Computed values

Within HSE06 hybrid DFT, the Ca_Ga-In_Ga complex in β-Ga2O3 in No. 12 (charge state 0, total spin 1/2, Ga sites with CN = 6 (avg. Ga–O 2.00 Å) and CN = 6 (avg. 2.00 Å), point group ≈ C1) is found to have a net spin on all the Ca atoms of 0.00 electrons, a net spin on all the Ga atoms of -0.01 electrons, a net spin on all the In atoms of 0.00 electrons and a net spin on all the O atoms of 1.02 electrons.